Formula	Symmetry	Case	Theory	Remark	Result
W	Pm-3n	H in an interstitial position (H_i), H at its most stable position, relative to H2 gas	PBEsol on rescaled r2SCAN geometries	-	heat of solution without zero-point correction 0.33 eV; dissolution energy with r2SCAN zero-point correction 0.44 eV
Ti-Al compound TiAl3	I4/mmm	Pt-on-Al substitution (Pt_Al), lowest-energy inequivalent site, rich limits bounded by the elemental phases or spontaneous vacancy formation, competing compounds not considered	PBEsol on r2SCAN geometries	not checked against measurements	solution energy of Pt under Ti-rich conditions, relative to bulk Pt -1.36 eV; solution energy of Pt under Al-rich conditions, relative to bulk Pt -0.82 eV
Al3Sc	Pm-3m	Ge on Al's site, rich limits set by the pure elements or spontaneous vacancies, ignoring other compounds	PBEsol on r2SCAN geometries	not checked against measurements	solution energy of Ge under Al-rich conditions, relative to bulk Ge 0.12 eV; solution energy of Ge under Sc-rich conditions, relative to bulk Ge -0.51 eV
niobium nitride NbN	P-6m2	Cu in an interstitial position (Cu_i)	PBEsol on r2SCAN geometries	not checked against measurements	solution energy of Cu relative to bulk Cu 6.91 eV
one excess Ru atom in hydrogenated a-SiCN at 21 at.% H	-	q = 0, average of the lowest-energy sites of the cells	PBEsol on r2SCAN geometries	not checked against measurements; the glass is a bond-switching model; the guest binds to a flaw of the glass in some cells; the glass settled further in some cells; this method may prefer other sites	solution energy referenced to bulk Ru 0.39 eV; solution energy relative to an isolated Ru atom -7.37 eV
Mo	Im-3m	Ar trapped at a vacancy, Ar next to 14 Mo, including the vacancy's formation, Ar taken from Ar gas	RPBE on rescaled r2SCAN geometries	not checked against measurements	heat of solution without zero-point correction 8.41 eV; dissolution energy with r2SCAN zero-point correction 8.44 eV
sp²-bonded amorphous phase of BN	-	one Ar atom, deepest energy well in a single cell, centered 3.17 Å from the closest atom of the undisturbed matrix, with a closest contact of 3.17 Å between Ar and B	PBE0-D3(BJ) on r2SCAN+rVV10 geometries	not checked against measurements; the glass is a bond-switching model	E_sol (vs. free gas, < 0 if bound) -0.29 eV
silver interstitial in amorphous Ta75Si25	-	starting positions at the largest voids, after relaxation, mean over sites	RPBE on r2SCAN geometries	not checked against measurements; a learned potential made the glass	solution energy referenced to bulk Ag 2.28 eV
rhodium interstitial in amorphous W50Si20N30	-	starting positions at the largest voids, after relaxation, mean over sites	r2SCAN meta-GGA	not checked against measurements; a learned potential made the glass	solution energy referenced to bulk Rh 0.11 eV
vitreous AlN	-	one Ar atom, deepest energy well in a single cell, centered 1.45 Å from the closest atom of the undisturbed matrix, with a closest contact of 2.47 Å between Ar and Al	r2SCAN+rVV10	not checked against measurements; a learned potential made the glass; bonds of the glass change; counted from a lower form of the glass	E_sol (vs. free gas, < 0 if bound) 2.74 eV; vibrational zero-point contribution to the solution energy E_sol 0.04 eV
extra La atom in hydrogenated amorphous silicon carbide (SiC:H) with 42% H	-	defect charge +2, EF at mid-gap, mean over cells (lowest-energy site in each)	PBEsol on r2SCAN geometries	not checked against measurements; the glass is a bond-switching model; charge or spin leaves the guest in some cells	solution energy referenced to bulk La 1.74 eV; solution energy relative to an isolated La atom -3.00 eV
amorphous SiO2 with one OH group to six Si (modelled as Si36O75H6)	-	one H2O molecule, at one cell's lowest site, centred 2.35 Å from the nearest atom of the undisturbed glass, closest contact O to H 1.59 Å	PBE0-D3(BJ) on r2SCAN+rVV10 geometries	not checked against measurements; the glass is a bond-switching model	E_sol (vs. free gas, < 0 if bound) -0.72 eV
hydrogenated amorphous silicon nitride (a-SiN:H, 20 at.% H, Si44N62H26 supercell)	-	one CO2 molecule, deepest energy well in a single cell, centered 1.74 Å from the closest atom of the undisturbed matrix, with a closest contact of 1.97 Å between O and H	r2SCAN+rVV10	not checked against measurements; the glass is a bond-switching model; for the intact gas, which may also react with the glass	E_sol (vs. free gas, < 0 if bound) 0.37 eV; vibrational zero-point contribution to the solution energy E_sol 0.04 eV
an extra Al atom in amorphous SiOₓ with x = 1.75	-	charge +2, Fermi level at mid-gap, mean over cells' lowest sites	HSE06 on r2SCAN geometries	not checked against measurements; the glass is a bond-switching model	solution energy relative to an isolated Al atom 0.70 eV
hydrogen-containing amorphous carbon (36 at.% H, cell formula C96H54)	-	one He atom, deepest energy well in a single cell, centered 2.37 Å from the closest atom of the undisturbed matrix, with a closest contact of 2.40 Å between He and H	PBE0-D3(BJ) on r2SCAN+rVV10 geometries	not checked against measurements; the glass is a bond-switching model	E_sol (vs. free gas, < 0 if bound) 0.01 eV
rhodium interstitial in amorphous HfSiO4	-	defect charge +2, EF at mid-gap, mean over cells (lowest-energy site in each)	r2SCAN+rVV10 on r2SCAN geometries	not checked against measurements; a learned potential made the glass	solution energy referenced to bulk Rh 2.76 eV; solution energy relative to an isolated Rh atom -3.02 eV